Task: estimate the ωB97M-V//r2SCAN+rVV10 result for the ligand transfer F* + CH3COCl → Cl* + CH3COF, which hands Cl to a top Li atom (originally bonded to 5 F) on LiF(100) (1.18 nm² cell) (remark: not checked against measurements).
Answer: adsorption energy of the unreacted molecule (negative = exothermic) -0.39 eV, ΔE$_{r}$ from isolated reactants to desorbed products 0.03 eV, E(adsorbed products) − E(separated reactants) -0.45 eV and reaction energy of the product desorption step 0.48 eV

Q: What does r2SCAN+rVV10 give for the reaction O-WF5* + iPrOH → O-WF4(OiPr)* + HF (co-reactant's ligand exchange; following O-H* + WF6 → O-WF5* + HF; the grafted W is bonded to one O of the surface) on α-cristobalite SiO2(101) with 4.9 single silanols per nm² (1.63 nm² cell) (remark: not checked against measurements)?
A: The energy of adsorption of the unreacted species (exothermic taken as negative) is -0.95 eV, the ΔE from infinitely separated reactants to infinitely separated products is -0.33 eV, the reaction energy from separated reactants to separated products at the most favorable site found is -0.45 eV, the energy change on going from infinitely separated reactants to surface-bound products, before any desorb is -0.64 eV and the energy cost of releasing the product molecule from the surface into the gas phase is 0.31 eV.

Task: estimate the ωB97M-V//r2SCAN+rVV10 result for the reaction O-H* + Ta(NMe2)5 → O-Ta(NMe2)4* + HNMe2 (first ligand exchange) on hydroxylated monoclinic ZrO$_{2}$(001) surface with a bridging OH density of 7.5 nm⁻² (1.07 nm² supercell) (remark: not checked against measurements).
Answer: precursor-state adsorption energy before reaction (negative = bound) -1.31 eV, reaction energy after desorption of the gaseous product, relative to the separated reactants -0.70 eV, reaction energy at the most stable site found, from separated reactants to separated products -1.97 eV, reaction energy excluding product desorption (separated reactants to adsorbed products) -1.84 eV and E$_{des}$ (product) 1.15 eV

Q: What does HSE06-D3(BJ)//r2SCAN+rVV10 give for the reaction SiHCl3(g) → SiCl3* + H* (dissociative adsorption; SiCl3 goes to the Sn atom and H to the Ge atom) at the two atoms of one dimer (bare Ge and bare Sn) on adsorbate-free Ge(001)-(2×1) (2.56 nm² supercell) (remark: not checked against measurements)?
A: The precursor-state adsorption energy before reaction (negative = bound) is -0.62 eV and the product energy referenced to the separated reactants is -1.58 eV.

Task: estimate the HSE06-D3(BJ)//r2SCAN+rVV10 result for the etch step I2(g) → I (on its neighbour I) + I (on the site's own Ge), with the surface's Ge-I parted (the first reaction of I2 near the Ge-Ge back bond of (*Ge)GeI3; once the site has reacted with 2 HI) on Ge(111) with every top Ge atom bearing a single H (1.25 nm² supercell) (remark: not checked against measurements).
Answer: adsorption energy of the unreacted molecule (negative = exothermic) -0.83 eV and energy of reaction, separated reactants to product -0.79 eV

Q: What does r2SCAN+rVV10 give for the ligand transfer F* + HBr → Br* + HF, which hands Br to a top Al atom (originally bonded to 5 F) on α-AlF3(01-12) at its fivefold site (1.92 nm² cell) (remark: not checked against measurements)?
A: The adsorption energy of the unreacted molecule (negative = exothermic) is -1.02 eV.

Task: estimate the HSE06-D3(BJ)//r2SCAN+rVV10 result for the reaction O-H* + Si(OMe)4 → O-Si(OMe)3* + MeOH (first ligand exchange) on hydroxylated α-Al$_{2}$O$_{3}$(0001) slab carrying 15.3 bridging OH groups per square nanometre (cell area 1.37 nm²) (remark: not checked against measurements).
Answer: energy of adsorption of the unreacted species (exothermic taken as negative) -0.89 eV, ΔE from infinitely separated reactants to infinitely separated products -0.61 eV, reaction energy from separated reactants to separated products at the most favorable site found -0.80 eV, energy change on going from infinitely separated reactants to surface-bound products, before any desorb -1.33 eV and energy cost of releasing the product molecule from the surface into the gas phase 0.71 eV

Q: What does RPBE//r2SCAN+rVV10 give for the reaction GeH3SiH3(g) → GeH3* + SiH3* (dissociative adsorption) at the two atoms of one dimer (bare Si and bare Si) on otherwise H-covered Si(001)-2×1 (2.36 nm² cell) (remark: not checked against measurements)?
A: The energy of adsorption of the unreacted species (exothermic taken as negative) is 0.21 eV and the final-state energy referenced to the separated reactants is -1.88 eV.

Q: What does HSE06-D3(BJ)//r2SCAN+rVV10 give for the etch step (*N)2(*NH)Si(CH3) + H2O(g) → (*N)2(*NH)Si(OH) + CH4(g) (H2O replacing CH3) on β-Si$_{3}$N$_{4}$(0001) with NH$_{2}$ and NH coverages of 6.0 and 6.0 nm⁻² (cell area 1.50 nm²) (remark: not checked against measurements)?
A: The adsorption energy of the pre-reaction complex (negative if exothermic) is -0.49 eV, the relative energy of the separated products (separated reactants = 0) is -1.48 eV, the final-state energy relative to the separated reactants (products still adsorbed) is -1.64 eV and the energy required to desorb the volatile reaction product is 0.16 eV.

Q: What does RPBE//r2SCAN+rVV10 give for the reaction O-H* + InMe3 → O-InMe2* + CH4 (first ligand exchange) on hydroxylated wurtzite ZnO (10$\bar{1}$0) with terminal OH, bridging OH and H$_{2}$O densities of 3.0, 3.0 and 3.0 nm⁻² respectively (1.34 nm² supercell) (remark: not checked against measurements; other bonds change too)?
A: The precursor-state adsorption energy before reaction (negative = bound) is 0.16 eV.

Task: estimate the r2SCAN+rVV10 result for the ligand transfer F* + Si(CH3)4 → CH3* + SiF(CH3)3, which hands CH3 to a top Pb atom (originally bonded to 7 F) on β-PbF2(111) (1.35 nm² cell) (remark: not checked against measurements).
Answer: adsorption energy of the unreacted molecule (negative = exothermic) -0.43 eV and net reaction energy including product desorption, relative to the separated reactants, for the lowest-energy surface form found 0.60 eV

Task: estimate the HSE06-D3(BJ)//r2SCAN+rVV10 result for the reaction H2S(g) → SH* + H* (dissociative adsorption; SH goes to the Ga atom and H to the As atom) at two bonded surface atoms (bare Ga and bare As) on clean GaAs (110) (1.35 nm² supercell) (remark: not checked against measurements).
Answer: precursor-state adsorption energy before reaction (negative = bound) -0.96 eV and product energy referenced to the separated reactants -1.05 eV